Calculated properties

DFT (r2SCAN) gives AgTeCl2F4 (I4/mmm) (remark: doubtful: the cell and its end members may not have kept one structure) a mixing enthalpy with respect to Fm-3m AgTeF6 and Fm-3m AgTeCl6 of -14.02 meV/atom.